DFT results

At the r2SCAN+SOC level, a neutral platinum antisite on the copper site (Pt_Cu) (next to 3 Al, 6 Cu and 3 Pt) in PtCu₃Al [No. 160] (35-atom supercell) shows a DOS near EF (about ±0.4 eV) of 0.381 states/eV per atom.
At the optB88-vdW level, Sc substituting for Lu in LuCuIn [P31m] (1 in 9) shows a DOS near EF (about ±0.4 eV) of 0.434 states/eV per atom.
At the r²SCAN level, VPt₁₂Zn₃ [No. 123] shows a DOS near EF (about ±0.4 eV) of 0.726 states/eV per atom.
At the r²SCAN level, a neutral vacant ruthenium site (Va_Ru) in RuRhAl₂ [No. 225] (32-atom supercell) (remark: doubtful) shows a DOS near EF (about ±0.4 eV) of 0.346 states/eV per atom.
According to optB88-vdW, arsenic replacing sulfur (As_S) (site 1 of 5) in Hf₃Ta₂S₅Se₅ [No. 156] (1 out of 15) has a DOS near EF (about ±0.4 eV) of 0.314 states/eV per atom.
According to r2SCAN+D3(BJ), silver replacing magnesium (Ag_Mg) (next to 6 Mg and 8 Sc) in Mg₅Sc₆Al [No. 65] (1 out of 15) has a DOS near EF (about ±0.4 eV) of 0.859 states/eV per atom.
At the HSE level, iron replacing molybdenum (Fe_Mo) in WMoRuNi [No. 25] (1 out of 8) shows a DOS near EF (about ±0.4 eV) of 0.649 states/eV per atom.
At the r2SCAN-L level, GeSi₃C₃Sn [No. 38] shows a DOS near EF (about ±0.4 eV) of 0.082 states/eV per atom.
At the r²SCAN level, a neutral vacant platinum site (Va_Pt) in PtNi₃ [No. 139] (32-atom supercell) shows a DOS near EF (about ±0.4 eV) of 1.043 states/eV per atom, a spin polarization P close to the Fermi level of -72.14 %, a total spin magnetic moment of the cell of 21.86 μ_B and a largest atomic spin magnetic moment of 0.895 μ_B.
At the r2SCAN+D3(BJ)-ATM+SOC level, gallium replacing aluminum (Ga_Al) (3-fold site) in BaSr₄InAl₅ [No. 187] (1 out of 20) shows a DOS near EF (about ±0.4 eV) of 0.546 states/eV per atom.
At the GGA-PBEsol level, SnBi2Sb [C2/m] shows a DOS near EF (about ±0.4 eV) of 0.533 states/eV per atom.
According to GGA-PBEsol, a neutral vacant nickel site (Va_Ni) (site 1 of 2) in CuNi₂GeO₆ [No. 146] (40-atom supercell) has a DOS near EF (about ±0.4 eV) of 0.497 states/eV per atom and a largest atomic spin magnetic moment of 1.329 μ_B.